compound & case & functional & remark & ¹⁷O quadrupolar coupling constant C_Q [MHz] & η (EFG) \\
\hline
amorphous InGaZnO4 & O atom (bonded to 2 In and 1 Ga; 2.82 Å from the defect) at an O vacancy (charge +2; the missing O was bonded to 1 In, 1 Ga and 1 Zn; nearest metals In at 1.7 Å, Zn at 2.1 Å, Zn at 3.0 Å, Ga at 3.1 Å and Ga at 3.4 Å) & r2SCAN meta-GGA & such values missed their lab check; a learned potential made the glass; includes a lasting rearrangement of the glass & 2.63 & 0.44 \\